r²SCAN+rVV10 with HSE06 band edges gives a Pm-3m NdHg(100)/I-42m Cu$_{2}$CdGeTe$_{4}$(001) Schottky contact (remark: this method failed a lab check: a barrier's change between two metals on one substrate; 4f levels left out) an n-type barrier height of 0.373 eV and a p-type barrier height of 0.152 eV. r²SCAN+rVV10 with HSE06 band edges gives Ag(001) bonded to La$_{2}$SiO$_{5}$(−101) an n-type barrier height of 2.61 eV. r²SCAN+rVV10 with HSE06 band edges predicts that a Fm-3m Cu(111)/I4$_{1}$/a BaAu$_{2}$O$_{4}$(110) Schottky contact (remark: this method failed a lab check: a barrier's change between two metals on one substrate) has an n-type barrier height of 0.598 eV and a p-type barrier height of 2.41 eV. r²SCAN+rVV10 with HSE06 band edges predicts that Rh(001) bonded to LaScO$_{3}$(001) has an n-type barrier height of 2.72 eV. r²SCAN+rVV10 with HSE06 band edges gives a Fm-3m TiN(100)/P6$_{3}$/mmc LiO(10-10) Schottky contact (remark: this method failed a lab check: a barrier's change between two metals on one substrate) an n-type barrier height of 2.34 eV and a p-type barrier height of 2.02 eV. r²SCAN+rVV10 with HSE06 band edges predicts that WSi2(001)/BaNiO3(11-20) (remark: this method failed a lab check: a barrier's change between two metals on one substrate) has an n-type barrier height of 0.370 eV and a p-type barrier height of 2.83 eV. r²SCAN+rVV10 with HSE06 band edges predicts that an I4/mmm HfH$_{2}$(101)/Fd-3m C(100) Schottky contact (remark: this method failed a lab check: a barrier's change between two metals on one substrate) has an n-type barrier height of 4.54 eV and a p-type barrier height of 0.769 eV. r²SCAN+rVV10 with HSE06 band edges gives a P6$_{3}$/mmc WB$_{2}$(0001)/I-42m Cu$_{2}$CdSnTe$_{4}$(001) Schottky contact (remark: this method failed a lab check: a barrier's change between two metals on one substrate) an n-type barrier height of -0.0342 eV and a p-type barrier height of 0.546 eV. r²SCAN+rVV10 with HSE06 band edges gives a Fm-3m Al(100)/I4/mcm Ba$_{3}$TiS$_{5}$(001) Schottky contact (remark: this method failed a lab check: a barrier's change between two metals on one substrate) an n-type barrier height of 0.249 eV and a p-type barrier height of 1.96 eV. r²SCAN+rVV10 with HSE06 band edges gives a R-3m PtCoO$_{2}$(01-12)/P4/nmm ThOTe(001) Schottky contact (remark: this method failed a lab check: a barrier's change between two metals on one substrate) an n-type barrier height of -0.106 eV and a p-type barrier height of 0.647 eV. r²SCAN+rVV10 with HSE06 band edges predicts that Fm-3m LaS(100) on P-4m2 InGaP2(100) [zincblende (110)] (remark: this method failed a lab check: a barrier's change between two metals on one substrate) has an n-type barrier height of 0.812 eV and a p-type barrier height of 0.968 eV. r²SCAN with hybrid band edges predicts that Y$_{0.7}$In$_{0.3}$O$_{1.5}$ in contact with 4H-SiC (remark: a learned potential made the glass; this method failed a lab check: barrier for electrons) has a conduction band discontinuity ΔE$_{c}$ (positive if higher in Y$_{0.7}$In$_{0.3}$O$_{1.5}$) of -0.593 eV.